Simulation summary

r2SCAN + T-matrix and Boltzmann transport run on c-indium oxide, Ba replacing In, 1 × 10²⁰ cm⁻³ defects in the -1 charge state on S₆ indium sites, excluding phonon scattering by free carriers (remark: this method missed its lab check on dopants that give free carriers) finished: lattice thermal conductivity at 300 K (with only the defect's mass change) = 13.3 W/(m K)
r2SCAN + T-matrix and Boltzmann transport run on diamond cubic Si (Fd-3m), Sr on Si's site, charge +1, 1 unpaired electron, Sr relaxed off the site, no free-carrier scattering (remark: this method missed its lab check on dopants that give free carriers; leaves out scattering by the defect's spin or reorientation; rough, as it's largely extrapolated to long waves; rough, as its spin state depends on the k-points; rough, as an atom is too loosely held to be harmonic) finished: lattice thermal conductivity at 300 K (1e21 defects/cm³) = 13.4 W/(m K)
r2SCAN + T-matrix and Boltzmann transport run on beta-gallium oxide, Ir replacing Ga, octahedral Ga site, neutral charge state, defect concentration 1 × 10²⁰ cm⁻³, directionally averaged (remark: this method missed its lab check) finished: lattice thermal conductivity at 300 K (free paths limited by boundaries to 20 nm) = 5.74 W/(m K), lattice thermal conductivity at 300 K (free paths limited by boundaries to 100 nm) = 9.20 W/(m K), lattice thermal conductivity at 300 K (free paths limited by boundaries to 1000 nm) = 13.8 W/(m K)
r2SCAN + T-matrix and Boltzmann transport run on 4H-silicon carbide, Re replacing C, 4H host, Re shifted off the k-type C site on relaxation, q = +1 with 2 unpaired e⁻, scattering by free electrons and holes ignored, orientation-averaged (remark: this method missed its lab check on dopants that give free carriers; the defect's scattering is probably a little low; leaves out scattering by the defect's spin or reorientation; rough, as it's largely extrapolated to long waves) finished: lattice thermal conductivity at 300 K (1e21 defects/cm³) = 30.7 W/(m K)
PBEsol (partly with r2SCAN force constants) + T-matrix and Boltzmann transport run on monoclinic hafnium oxide (P2₁/c), Cr replacing Hf, q = -1, S = 3/2, n_def = 1×10²⁰ cm⁻³, without phonon–carrier scattering, orientational average (remark: the same calculation in r2SCAN missed its lab check on dopants that give free carriers; the defect's scattering is probably a little low; leaves out scattering by the defect's spin or reorientation; the host's anharmonic force constants fit less well than usual) finished: lattice thermal conductivity at 300 K (free paths limited by boundaries to 20 nm) = 4.89 W/(m K), lattice thermal conductivity at 300 K (free paths limited by boundaries to 100 nm) = 7.57 W/(m K), lattice thermal conductivity at 300 K (free paths limited by boundaries to 1000 nm) = 10.6 W/(m K)
HSE06 (partly with r2SCAN force constants) + T-matrix and Boltzmann transport run on zinc-blende ZnSe (F-43m), N replacing Se, 1E20 defects/cc, defect charge -1, free-carrier scattering off (remark: the same calculation in r2SCAN missed its lab check on dopants that give free carriers) finished: lattice thermal conductivity at 300 K (with only the defect's mass change) = 16.0 W/(m K)
r2SCAN + T-matrix and Boltzmann transport run on ZnInGaO4 (R3m), Pt on Ga's site, ordered model, neutral, 1 unpaired electron, 1e20 defects/cm³, averaged over directions (remark: this method missed its lab check; leaves out scattering by the defect's spin or reorientation; the real, disordered material conducts heat much less well) finished: lattice thermal conductivity at 300 K (with only the defect's mass change) = 20.3 W/(m K), lattice thermal conductivity at 300 K (with only the defect's force-constant change) = 18.2 W/(m K)
HSE06 (partly with r2SCAN force constants) + T-matrix and Boltzmann transport run on wurtzite gallium nitride (P6₃mc), Cr replacing Ga, neutral charge state, spin moment 3 μB, defect density 1×10²⁰ cm⁻³, orientationally averaged (remark: the same calculation in r2SCAN missed its lab check; leaves out scattering by the defect's spin or reorientation; from a small supercell, whose images affect the defect strongly; the force constants are rough) finished: lattice thermal conductivity at 300 K (free paths limited by boundaries to 20 nm) = 19.0 W/(m K), lattice thermal conductivity at 300 K (free paths limited by boundaries to 100 nm) = 45.6 W/(m K), lattice thermal conductivity at 300 K (free paths limited by boundaries to 1000 nm) = 84.3 W/(m K)